Calculated properties

crystal; symmetry; functional; remark; energy of mixing ΔE_mix (reference states: MgSe and CaSe, both in space group Fm-3m) [meV per atom]
CaMgSe2; P4/mmm, #123; HSE06; doubtful: it includes the strain energy of another functional's geometry; 70.21